First-principles data

According to revPBE, ZnMgSSe (space group P3m1) has a calculated bandgap energy of 2.02 eV.
At the PET-OMat-S (machine-learned potential) level, PbSi2C3 (space group P3m1) (at p = 1.5 GPa) (remark: without LO-TO splitting) shows a maximum zone-center phonon frequency (no LO-TO splitting) of 859 1/cm.